DFT results

We ran r²SCAN on Ag6Mg5 (#71) and found that its ε2^inter(3 eV) is 3.1 and its ε2^inter(5 eV) is 2.4.